Simulation summary

ordered Ta1.5Nb0.5O5 [Pm], V_O[0] (site 8 of 10), 28 atoms/cell | r2SCAN | average outward movement of the atoms coordinating the defect site: 0.761 angstrom | largest displacement of a host atom: 1.154 angstrom
corundum V2O3 [R-3c] | LDA (remark: doubtful) | density of states N(E) averaged over approximately EF ± 0.2 eV: 0.382 states/eV per atom | spin polarisation in the vicinity of the Fermi level: 8.55 %
CsRbCl2 [P4/mmm], (110) surface, 13.5 Å film | r2SCAN (remark: doubtful: it includes the strain energy of another functional's geometry) | E_surf: 0.10 J/m^2
InGaSSe [P3m1], 2D slab, 1L nanosheet | LDA | electron affinity: 4.84 eV